Calculated properties

a-InGaZnO₄ (cooling rate 270 K/ps), Zn atom (bonded to 4 O at 1.92 to 2.02 Å) (the higher in coupling of 2 such), melt-quench model no. 1, without defects; HSE06 on r2SCAN geometries (remark: such values missed their lab check; a learned potential made the glass); zinc-67 quadrupolar coupling C_Q 21.8 MHz
m-ZrO₂, point defect V_Zr, total magnetic moment 1 μB for q = -3 and 0 μB for q = -4; HSE06 hybrid DFT (remark: one charge is never the lowest (negative U); such values missed their lab check); luminescence band width at 0 K for capture of an electron by the defect with charge -3 0.65 eV
Ge, point defect Cr_Ge; r2SCAN with HSE06 band edges (remark: an unsure finite-size correction; spin-orbit coupling matters here, and is left out; less sure for a partly filled d or f shell; this method missed its lab check); (0/-1) charge transition level above the VBM 0.35 eV; (0/-1) charge transition level below the CBM 0.41 eV [lab value: Ge (Fd-3m): defect level above the valence band 0.12 eV (for Cr, 300 K, acceptor)]
amorphous SiO2 with 4.1 OH per nm², reaction O-H* + RuO4 → O-RuO3(OH)* at a full inhibitor layer of butyltrihydroxysilane (bound by Si(nBu)(OH)3 + H* → SiC4H11O2* + H2O; 2.8 per nm²), less one molecule per cell,, 1.45 nm² cell, gas at 10 Pa; transition-state theory on r2SCAN+rVV10 (remark: not checked against measurements; one patch of a glass that a learned potential made; the slab has a lower form; with estimated vibrations); log₁₀ of the Arrhenius prefactor for the surface reaction starting from the adsorbed state, in s⁻¹, at 250 °C 11.2; log10 of the first-order rate constant for reaction of the adsorbed species, in s⁻¹, at 250 °C 0.2
zircon (ZrSiO₄), point defect V_Zr, charge -2, atom: O with 1 O at 1.49 Å and 1 Si at 1.70 Å, 1.9 Å from the defect; r2SCAN meta-GGA; net Bader charge on O in the ground state -0.79 e; Bader charge difference Δq of O (defective minus pristine crystal) 0.69 e
clean (112̄0)-oriented AlN surface, reaction GaH(g) → GaH* (adsorption of a growth species), calculated in a cell of 1.07 square nanometers; HSE06-D3(BJ)//r2SCAN+rVV10 (remark: its k-points omit Γ, so the gap may be too wide); calculated gap of the thin slab with its surface states (before adsorption) 4.76 eV; highest occupied level of the slab (before adsorption, relative to vacuum) -6.56 eV; lowest unoccupied level of the slab (before adsorption, relative to vacuum) -1.80 eV; calculated gap of the thin slab with its surface states (with the molecule adsorbed) 3.34 eV; highest occupied level of the slab (with the molecule adsorbed, relative to vacuum) -5.83 eV; lowest unoccupied level of the slab (with the molecule adsorbed, relative to vacuum) -2.49 eV
clean Si(100)-p(2×2) surface with asymmetric dimers, F atom (bonded to C, and to Si of the surface) of intact adsorbed CH3F, coverage 0.85 × 10¹⁴ cm⁻²; PBEsol ΔSCF on r2SCAN+rVV10 geometries (remark: not checked against measurements; less sure, as electrons probably drifted into a level that the hole pulls down); F 1s core-level shift with respect to C-bound F in gaseous CH₃F -0.59 eV
gas-phase dissociative ionization e⁻ + Ga(tBu) → Ga⁺ + tBu + 2 e⁻; ωB97M-V//ωB97X-D3(BJ) (remark: not checked against measurements); minimum energy thermochemically required for the reaction at 0 K 8.04 eV
HfI₃ in P6₃/mcm, after r2SCAN structural relaxation; LAK + Boltzmann transport with a constant mean free path (remark: not checked against measurements; without dispersion, so weakly bound layers or chains may lie too far apart); Δρ⊥/ρ0 (orbital, averaged over three axes, Bλ = 100 T·nm) 0.62 %; Δρ⊥/ρ0 (orbital, averaged over three axes, Bλ = 1000 T·nm) 37 %; orbital magnetoresistance with field parallel to current (average of three axes, B times mean free path = 100 T nm) 0.077 %; orbital magnetoresistance with field parallel to current (average of three axes, B times mean free path = 1000 T nm) 2.7 %
AlCl₂* dissociation to AlCl* + Cl* at the (111) surface of copper; rev-vdW-DF2 (remark: this method missed its lab check); activation energy (Ea) relative to the adsorbed reactant state 0.29 eV
O in place of one Si atom 5.4 Å below the Si-terminated C49-TiSi2(021) surface, axes a < c < b; r2SCAN+rVV10 on rescaled rev-vdW-DF2 geometries (remark: the same calculation in rev-vdW-DF2 missed its lab check on pure metals; the real surface would probably be partly covered by its own adatoms); reaction energy for substituting O for Si, consuming H₂O(g) and releasing H₂(g) and Si(s) 1.57 eV
a-SiN:H with 20 at.% H (Si₄₄N₆₂H₂₆ model), one Xe atom; rev-vdW-DF2 on r2SCAN+rVV10 geometries (remark: not checked against measurements; the glass is a bond-switching model; in some cells counted from a lower form of the glass); median of ETS − E_min for diffusion over 5 cells (TS: highest point of the easiest path through the glass, min: lowest-energy site) 4.20 eV
amorphous HfO2 with 6.7 F per nm², N atom (bonded to 2 C and Si, and to Hf of the surface) of intact adsorbed SiMe3(NMe2), coverage 0.84 per nm²; r2SCAN+rVV10 (remark: one small patch, and a learned potential made the glass; the surface is metastable, as it has a lower form); min. N-C bond distance 1.48 angstrom; maximum bond distance r_max(N–C) 1.49 angstrom; N-Si bond distance 1.82 angstrom; N–Hf bond length to the surface 2.53 angstrom; height relative to the topmost heavy atom of the surface before adsorption -1.1 angstrom
AlMe2Cl adsorbed on β-Si3N4(0001) with 6.0 OH and 6.0 NH per nm², molecular adsorbate, areal density 0.67 nm⁻²; RPA+rSE@PBEsol//r2SCAN+rVV10 (remark: not checked against measurements; counts from the monomer, though the vapour can be largely dimers; the surface is metastable, as it has a lower form; a bond of the surface opens); adsorbate binding energy Eb (more negative = stronger binding) -1.52 eV
amorphous In-Ga-Zn oxide (In:Ga:Zn = 1:2:1), In atom (with a share of the trapped electrons; neighbours O at 2.16, 2.34, 2.40 and 2.64 Å; nearest metal Ga at 2.94 Å; 2.52 Å from the defect) at an O vacancy holding one H (charge -1; as H on metal; the missing O was bonded to 1 In and 2 Ga; nearest metals Ga at 1.9 Å, In at 2.5 Å, Ga at 2.7 Å, In at 3.0 Å and In at 3.6 Å); r2SCAN meta-GGA (remark: a learned potential made the glass; metals trap two of the electrons, and in HSE06 such forms are almost never as stable as charge +1; includes a lasting rearrangement of the glass); gain ΔNs in sphere-integrated s-state occupation, referenced to the same atom in the defect-free system 0.32
the aqueous cleavage of the Si-O bond of Si(NHSiH3)(OSiH3)(OH)-OSiH3 (a cluster model of silicon oxynitride) by water, 3 further explicit waters, in pure water, associative path; PBE0-D3(BJ)/SMD//B3LYP-D4 (remark: this method missed its lab check); ΔG of the reactant complex vs. separated reactants (25 °C) 9.5 kJ/mol; free-energy difference at 25 °C (first intermediate, an adduct, minus separated reactants) 49.5 kJ/mol; free energy of intermediate 2 (an adduct) with respect to the isolated reactants at 25 °C 76.3 kJ/mol; ΔG(INT3, adduct) vs. separated reactants at 25 °C 73.6 kJ/mol; Gibbs free energy of the product complex relative to the separated reactants at 25 °C 23.5 kJ/mol
interstitial Ag in amorphous SiO₂, charge state +2, EF at midgap, averaged over the lowest-energy site of each cell; r2SCAN meta-GGA (remark: not checked against measurements; a learned potential made the glass; an electronic state is unsure); E_sol (ref. bulk Ag) 5.75 eV; solution energy referenced to the isolated Ag atom 2.88 eV
*IrCl(CO)₃ + *Zn → *Ir(CO)₃ + *ZnCl on Ir(111); harmonic transition-state theory on rev-vdW-DF2 (remark: this method missed its lab check on barriers); 300 °C reverse rate constant per site at unit coverages, log10(k/s⁻¹) 8.5
NH₂ on Cp-precovered Ru(0001) (1.9 Cp/nm²), 1.59 nm² of surface per periodic cell; rev-vdW-DF2; closest N(ads)–Ru(surf) contact 2.12 angstrom; nitrogen–hydrogen bond length in the adsorbate 1.03 angstrom
greenockite (CdS), point defect C_S, atoms exchanged with reservoirs of the pure elements; rev-vdW-DF2 with HSE06 band edges (remark: not checked against measurements); ΔHf (EF = E_VBM + Eg/2) 6.22 eV; preferred defect charge q with the electron chemical potential at mid-gap -1 e
bare amorphous Al2O3, surface O atom (bonded to 3 Al; 1.3 Å below the surface's top heavy atom; one of 8 alike); r2SCAN+rVV10 (remark: one small patch, and a learned potential made the glass); min. O-Al bond distance 1.75 angstrom; maximum bond distance r_max(O–Al) 1.78 angstrom
elementary step CH₃OH* + * → CH₂OH* + H* on tetragonal WSi₂(112) with Si termination; rev-vdW-DF2 (remark: not checked against measurements); surface reaction energy ΔE, each adsorbate in its own cell -0.44 eV
HfSiO₄ in I4₁/amd, point defect N_O, charge +2, spin 1/2, about C1 symmetry, nucleus: O with 1 Si at 1.60 Å and 2 Hf at 2.14 to 2.33 Å, 2.48 Å from the atom with the most spin; HSE06 hybrid DFT (remark: a lower, rearranged state exists); p-orbital spin population in the atom's PAW sphere 0.044 electrons
amorphous indium-zinc oxide (5:1 In:Zn), Zn atom (bonded to 5 O; 3.53 Å from the defect) at an O vacancy (charge 0; the missing O was bonded to 3 In; nearest metals In at 1.9 Å, In at 2.5 Å, In at 2.5 Å, In at 3.1 Å and In at 3.3 Å); LAK on r2SCAN geometries (remark: such values missed their lab check; a learned potential made the glass; it may ionize in a larger cell); zinc-67 quadrupolar coupling C_Q 32.8 MHz